Crystal  Symmetry  Method  Remark  Result
neptunite (K$_{0.5}$NaLi$_{0.5}$FeTiSi$_{4}$O$_{12}$)  -  r2SCAN+U  -  Bader partial charge averaged over O sites -1.58 e
GdInTe2  R-3m  hybrid DFT (HSE06)  -  calculated energy band gap 0.21 eV
samarium ruthenium silicide SmRuSi  #129  DFT (r2SCAN)  -  color coordinate L* 73; a* (CIELAB colour) -5; color parameter b* -1; CIE 1976 a,b chroma 5
Pd4Cu5Ag  P4/mmm  DFT (r2SCAN)  -  Pd 4d PDOS per atom integrated over occupied states 9.5; mean energy of the filled palladium 4d states measured from the Fermi level -2.55 eV; Cu 3d PDOS per atom integrated over occupied states 9.8; mean energy of the filled copper 3d states measured from the Fermi level -2.11 eV; Ag 4d PDOS per atom integrated over occupied states 9.8; mean energy of the filled silver 4d states measured from the Fermi level -5.06 eV
Cs3KMn2Br8  P-3m1  r2SCAN+U+rVV10  -  Weiss temperature θ$_{W}$ -4.0 K
Ti$_{2}$AsSe$_{2}$  #166  r2SCAN+rVV10  -  K$_{0}$ 51 GPa
aluminum titanium vanadium oxide AlTi$_{2}$VO$_{6}$  #1  r2SCAN+U  -  maximum spin moment within an atomic sphere 2.00 μB
C$_{24}$H$_{32}$CoN$_{10}$O$_{10}$  #2  r2SCAN+rVV10  -  enthalpy of formation -0.38 eV/atom
La$_{2}$MgAu$_{4}$Al$_{3}$ intermetallic  #115  DFT (r2SCAN)  -  nearest-neighbour Au–Al distance 2.52 Å; nearest-neighbour Mg–Au distance 2.66 Å; nearest-neighbour La–Au distance 3.40 Å
PuPa5N6  No. 12  DFT (r2SCAN)  -  magnetic moment 0.39 μB per atom
Mn$_{2}$Ru(CN)$_{6}$  #162  DFT (r2SCAN)  -  CBM effective mass 1.20 mₑ
Sc3Ga2  I4/mcm  DFT (r2SCAN)  -  real part of the dielectric constant at a wavelength of 633 nm -2.9; dielectric loss factor ε″ at 633 nm wavelength 19
Ti$_{4}$MoFe$_{3}$ intermetallic  #123  DFT (r2SCAN)  -  Fermi-level density of states 0.50 per eV per atom
cesium hafnium fluoride Cs$_{2}$HfF$_{6}$  #164  DFT (r2SCAN)  -  nearest-neighbour Hf–F distance 2.01 Å; nearest-neighbour Cs–F distance 3.10 Å
calcium zinc aluminum germanide Ca$_{3}$ZnAl$_{3}$Ge$_{2}$  #189  DFT (r2SCAN)  -  free-carrier plasma energy without interband screening 3.21 eV; minimum unscreened ħω_p over polarizations 3.05 eV; lowest plasmon energy ħω_pl 13.85 eV; quasi-static Q$_{LSPR}$ (−ε$_{1}$/ε$_{2}$) at 633 nm 0.02; solar absorptance of an opaque sample 43 %; luminous transmittance T$_{lum}$ for a 10 nm thin film 18 %
La$_{3}$Mg$_{7}$Pt$_{4}$ intermetallic  #12  DFT (r2SCAN)  -  color coordinate L* 81; a* (CIELAB colour) 1; color parameter b* 9; CIE 1976 a,b chroma 9
DyNiZn intermetallic  #189  DFT (r2SCAN)  metallic, and in good metals electrons carry most of the heat  Pugh's ratio B/G 2.96; speed of longitudinal sound waves 3.91 km s⁻¹; S-wave velocity V$_{S}$ 1.89 km s⁻¹; mean sound velocity v$_{m}$ 2.12 km s⁻¹; Debye temperature (Θ$_{D}$) 244 K; κ$_{L}$,min 0.64 W m⁻¹ K⁻¹
CaCu3P2  C2/m  DFT (r2SCAN)  -  real part of the dielectric constant at a wavelength of 633 nm 9.3; dielectric loss factor ε″ at 633 nm wavelength 13
cesium rhodium bromide Cs$_{2}$RhBr$_{5}$  #107  r2SCAN+rVV10  -  electron mass m* in the basal (ab) plane 1.1 mₑ; effective electron mass in the c direction 1.1 mₑ
scandium zirconium manganese antimonide Sc$_{3}$Zr$_{3}$MnSb$_{2}$  #189  DFT (r2SCAN)  -  shear modulus 38.8 GPa; E-modulus 99.9 GPa; Poisson's ratio 0.29; density 5.79 g/cm3; bulk modulus 72.3 GPa; elastic anisotropy index Aᵁ 1.3
Ta$_{3}$Mo$_{4}$Cr intermetallic  #123  DFT (r2SCAN)  -  interband imaginary permittivity ε″ at 3 eV 19; interband imaginary permittivity ε″ at 5 eV 16
lanthanum protactinium nitride LaPa$_{3}$N$_{6}$  #11  r2SCAN with spin–orbit coupling  -  valence-band spin splitting 0.00 meV; k-linear spin-splitting coefficient of the valence band 0.00 eV Å; magnitude of the conduction-band spin splitting 0.00 meV; spin-splitting parameter α of the conduction band 0.00 eV Å
MnScSn2Te5  Cmc21  hybrid DFT (HSE06)  -  calculated energy band gap 0.00 eV
V6Mo  C2/m  DFT (r2SCAN)  -  stiffness coefficient c$_{11}$ 177 GPa; stiffness coefficient c$_{12}$ 147 GPa; stiffness coefficient c$_{13}$ 102 GPa; stiffness coefficient c$_{22}$ 221 GPa; stiffness coefficient c$_{23}$ 142 GPa; stiffness coefficient c$_{33}$ 259 GPa